Simulation summary

## La4Ga2O9 (P21/c), at 300 K
r2SCAN results
lattice contribution to the thermal conductivity along a within one grain of size 100 nm: 1.5 W m⁻¹ K⁻¹
intragrain lattice thermal conductivity along b for a grain size of 100 nm: 1.3 W m⁻¹ K⁻¹
lattice thermal conductivity along the c axis within a single 100 nm grain: 1.3 W m⁻¹ K⁻¹

## CrMn5O12 (C2/m), at a temperature of 600 K
r2SCAN+U+rVV10 results
lattice contribution to the thermal conductivity along a within one grain of size 100 nm: 28 W m⁻¹ K⁻¹
intragrain lattice thermal conductivity along b for a grain size of 100 nm: 26 W m⁻¹ K⁻¹
lattice thermal conductivity along the c axis within a single 100 nm grain: 2.1 W m⁻¹ K⁻¹

## CuAlGeSe4 (I-4), at 300 K
r2SCAN results
lattice contribution to the thermal conductivity along a within one grain of size 100 nm: 3.2 W m⁻¹ K⁻¹
intragrain lattice thermal conductivity along b for a grain size of 100 nm: 3.2 W m⁻¹ K⁻¹
lattice thermal conductivity along the c axis within a single 100 nm grain: 3.4 W m⁻¹ K⁻¹

## PrKSiS4 (P21), at a temperature of 600 K
r2SCAN+rVV10 results
lattice contribution to the thermal conductivity along a within one grain of size 100 nm: 0.55 W m⁻¹ K⁻¹
intragrain lattice thermal conductivity along b for a grain size of 100 nm: 0.62 W m⁻¹ K⁻¹
lattice thermal conductivity along the c axis within a single 100 nm grain: 0.38 W m⁻¹ K⁻¹

## FeNa2F5 (C2/c), at a temperature of 300 K
r2SCAN+U results
lattice contribution to the thermal conductivity along a within one grain of size 100 nm: 1.2 W m⁻¹ K⁻¹
intragrain lattice thermal conductivity along b for a grain size of 100 nm: 1.2 W m⁻¹ K⁻¹
lattice thermal conductivity along the c axis within a single 100 nm grain: 1.8 W m⁻¹ K⁻¹

## α-Ta3Ge, at a temperature of 300 K
r2SCAN results
remark: metallic, and in good metals electrons carry most of the heat; the lattice part leaves out scattering by electrons, so may be too high
lattice contribution to the thermal conductivity along a within one grain of size 100 nm: 2.5 W m⁻¹ K⁻¹
intragrain lattice thermal conductivity along b for a grain size of 100 nm: 2.5 W m⁻¹ K⁻¹
lattice thermal conductivity along the c axis within a single 100 nm grain: 4.8 W m⁻¹ K⁻¹

## RuCuTeO6 (C2/c), at a temperature of 600 K
r2SCAN results
lattice contribution to the thermal conductivity along a within one grain of size 100 nm: 2.6 W m⁻¹ K⁻¹
intragrain lattice thermal conductivity along b for a grain size of 100 nm: 2.6 W m⁻¹ K⁻¹
lattice thermal conductivity along the c axis within a single 100 nm grain: 1.6 W m⁻¹ K⁻¹

## CuNiFeF6 (P42nm), at 300 K
r2SCAN+U results
lattice contribution to the thermal conductivity along a within one grain of size 100 nm: 3.3 W m⁻¹ K⁻¹
intragrain lattice thermal conductivity along b for a grain size of 100 nm: 3.3 W m⁻¹ K⁻¹
lattice thermal conductivity along the c axis within a single 100 nm grain: 2.7 W m⁻¹ K⁻¹